DFT results

Formula  Symmetry  Case  Method  Average distance from each atom to its closest neighbor [Å]  Hf-site bond length averaged over the 6 nearest neighbours [Å]
BaSrHf2O6  P4/mmm  on the lattice of BaSrTi2O6  PBE  2.150  1.994